At the rev-vdW-DF2 level, Hf(N(CH3)2)2Cp adsorbed on Hf/N-terminated HfN(100) shows a longest C-C bond length within the adsorbate of 1.43 Å.

At the rev-vdW-DF2 level, Ru(EtCp)2 adsorbed on Al-terminated RuAl(100) precovered with 1.9 CH3CH(CH2)CH3 per nm² (1.61 nm² cell) shows a longest C-C bond length within the adsorbate of 1.53 Å and a longest Ru-C bond length within the adsorbate of 2.19 Å.

According to rev-vdW-DF2, Co(acac)2 adsorbed on Co/Si-terminated CoSi(100) precovered with 5.1 CH3 per nm² (1.56 nm² cell, acac: acetylacetonate) has a longest C-C bond length within the adsorbate of 1.50 Å, a Co-O bond length within the adsorbate of 1.84 Å and a C-O bond length within the adsorbate of 1.29 Å.

At the rev-vdW-DF2 level, AlH2(iPr-amd) adsorbed on Al/Cu-terminated θ-CuAl2(101) (iPr-amd: N,N'-diisopropylacetamidinate) shows a longest C-C bond length within the adsorbate of 1.53 Å, a longest Al-N bond length within the adsorbate of 2.03 Å, a longest C-N bond length within the adsorbate of 1.50 Å and a longest Al-H bond length within the adsorbate of 1.98 Å.